r²SCAN on HSE06 geometries gives the Zn_Si–Sb_Si pair in Si-I (charge 0, spin 1/2, about Cs symmetry) (remark: probably depends on the cell's size) a net spin magnetization summed over all Sb sites of 0.00 electrons, a net spin magnetization summed over all Si sites of 0.90 electrons and a net spin magnetization summed over all Zn sites of 0.10 electrons.